OH-terminated amorphous SiO$_{2}$ (4.1 OH nm⁻²), tricarbonyl(trimethylenemethane)ruthenium adsorbed on a full inhibitor layer of HCOOH (bound by HCOOH + OH* → CHO2* + H2O; 4.1 per nm²), 1.45 nm² cell by HSE06-D3(BJ)//r2SCAN+rVV10 (remark: not checked against measurements; one patch of a glass that a learned potential made; the slab has a lower form) => adsorption energy for molecular (undissociated) adsorption, negative if favourable -0.59 eV
amorphous Si$_{3}$N$_{4}$ with 4.3 NH$_{2}$ and 4.3 NH per 100 Å² of surface, (cyclopentadienyl)tris(dimethylamido)hafnium adsorbed on a full inhibitor layer of butyltrihydroxysilane (bound by Si(nBu)(OH)3 + NH2* → SiC4H11O3* + NH3; 3.4 per nm²), less one molecule per cell,, 1.16 nm² cell by rev-vdW-DF2//r2SCAN+rVV10 (remark: not checked against measurements; one patch of a glass that a learned potential made; the reference layer relaxed to a lower form; the slab has a lower form) => adsorption energy for molecular (undissociated) adsorption, negative if favourable -1.12 eV
clean TiN(100), bis(ethylcyclopentadienyl)ruthenium adsorbed on a full inhibitor layer of 1,2,4-triazole (bound by triazole → C2H2N3* + ½ H2; 5.6 per nm²), less one molecule per cell,, 1.78 nm² cell by optB88-vdW//r2SCAN+rVV10 (remark: not checked against measurements) => adsorption energy for molecular (undissociated) adsorption, negative if favourable -1.16 eV
bare tungsten(110), HfCl4 adsorbed on a full inhibitor layer of butanoic acid (bound by nPrCOOH → C4H7O* + O* + ½ H2; 4.0 per nm²), less one molecule per cell,, 1.48 nm² cell by rev-vdW-DF2//r2SCAN+rVV10 (remark: not checked against measurements) => adsorption energy for molecular (undissociated) adsorption, negative if favourable -1.71 eV
bare ruthenium(0001), (cyclopentadienyl)tris(dimethylamido)hafnium adsorbed on a full inhibitor layer of thiophene (bound by thiophene → C4H4S*; 2.5 per nm²), less one molecule per cell,, 1.57 nm² cell by r2SCAN+rVV10 (remark: not checked against measurements) => adsorption energy for molecular (undissociated) adsorption, negative if favourable -1.26 eV
OH-terminated amorphous Al$_{2}$O$_{3}$ (7.2 OH nm⁻²), MoO2Br2 adsorbed, 1.11 nm² cell by rev-vdW-DF2//r2SCAN+rVV10 (remark: not checked against measurements; includes a surface proton's move; one patch of a glass that a learned potential made; the slab has a lower form) => adsorption energy for molecular (undissociated) adsorption, negative if favourable -1.42 eV
OH-terminated amorphous HfO$_{2}$ (6.7 OH nm⁻²), (dimethylamino)trimethylsilane adsorbed, 1.19 nm² cell by ωB97M-V//r2SCAN+rVV10 (remark: not checked against measurements; one patch of a glass that a learned potential made) => adsorption energy for molecular (undissociated) adsorption, negative if favourable -1.31 eV